[DFT-r2SCAN] trigonal CaIn₆Sn₂ in P3̄m1: absorptive part of the interband relative permittivity at 0.5 eV = 190, absorptive part of the interband relative permittivity at 0.75 eV = 117, absorptive part of the interband relative permittivity at 1 eV = 77, absorptive part of the interband relative permittivity at 1.25 eV = 66, absorptive part of the interband relative permittivity at 1.5 eV = 47, absorptive part of the interband relative permittivity at 2 eV = 22
[DFT-r2SCAN] CePd3In2 in Pnma: net spin moment = 0.00 μ_B/atom
[r2SCAN+rVV10] monoclinic C₂₁H₁₅F₂NO in P2₁: hole eff. mass (a direction) = 7.2 m₀, hole effective mass along [010] = 48 m₀
[DFT-r2SCAN] tetragonal AsGeNi₁₄ in P4/mmm: occupation n_3d per Ni atom = 8.8, occupied Ni 3d band center relative to the Fermi level = -2.26 eV, occupation n_4s per Ge atom = 1.5, occupied Ge 4s band center relative to the Fermi level = -10.08 eV, occupation n_4p per Ge atom = 3.2, occupied Ge 4p band center relative to the Fermi level = -5.01 eV
[r2SCAN shifted to the HSE06 gap] trigonal CsEuO₈S₂ in P3̄: direct-transition absorption onset at α = 1 × 10⁴ cm⁻¹ = 3.02 eV, theoretical offset of the absorption onset above the band gap = 0.01 eV, direct-transition absorption onset at α = 10 × 10⁴ cm⁻¹ = 3.15 eV, optical absorption coefficient for vertical transitions at a wavelength of 589 nm = 0.00 per μm, ideal solar cell efficiency for a 0.5 μm thick absorber with direct absorption only = 4.3 %
[DFT-r2SCAN] hexagonal GaIn₂Mg₆ in P6̄2m: DOS at E_F = 0.30 per eV per atom
[DFT-r2SCAN] SrLa2ThN4 in Fmm2: occupation n_5d per La atom = 1.5, La 5d-band center vs. VBM (occupied states) = -1.80 eV, occupation n_4f per La atom = 0.2, La 4f-band center vs. VBM (occupied states) = -1.31 eV, occupation n_6d per Th atom = 2.0, Th 6d-band center vs. VBM (occupied states) = -1.92 eV
[DFT-HSE06] orthorhombic H₉Na₂Re in Pnma: theoretical smallest valence-to-conduction band separation at the same k-point = 6.28 eV, theoretical band-gap energy (incl. SOC) = 6.11 eV, theoretical E_g^dir (with SOC) = 6.12 eV